Simulation summary

r2SCAN meta-GGA gives the recoil ejection of Hf(NH2) from the surface of aminated monoclinic HfO2 (001) carrying 3.8 μ-NH2 per nm² plus 3.8 μ-OH per nm² (outward-normal kick to the whole Hf(NH2) group incl. shared ligands, 5 Hf-O and 1 N-Hf bonds to the surface, Hf 2.15 Å below the highest atom, 1.06 nm² cell, 0 K) a pre-kick mean Hf-O bond length to the surface of 2.08 angstrom, a nitrogen–hafnium bond length to the surface before the kick of 2.31 angstrom, a Hf-N bond length within the group before the kick of 2.20 angstrom, a mean d_N-H within the group before the kick of 1.02 angstrom, a group Bader charge q_Bader before recoil of 1.98 e and a QTAIM charge of the kicked Hf atom prior to the kick of 2.56 e.